According to DFT-HSE06, an As dangling bond (backed by two Ga and one As) near the interface of Al2O3 on As-terminated GaAs(001) (1.6 Å into the GaAs from interface 2, the lower As-terminated (001) face of GaAs against Al2O3, total charge 0, reaction: among the atoms of As-H + HF, a step that breaks As-H, As-H, Ga-As and Al-F and forms As-As, As-H, Ga-H, Al-F, O-Al and Al-F) (remark: one path at one site in one model; an end point may not be fully relaxed; not checked against measurements) has a relative energy of the initial configuration (zero: neutral passivated defect alone + gaseous HF) of -1.53 eV and a ΔE of the final state (reference: passivated site alone at q = 0 and free HF) of -1.00 eV.
At the RPBE on rescaled rev-vdW-DF2 geometries level, Sc in place of one Al atom 2.7 Å below the Al-terminated γ-TiAl(110) surface (indices of the four-atom cell) (remark: the same calculation in rev-vdW-DF2 missed its lab check on pure metals) shows an E_sub (Sc replacing Al, solid Sc and Al as references) of 1.51 eV and a segregation energy relative to the equivalent site 5.5 Å below the surface (negative if this site is favored) of -0.06 eV.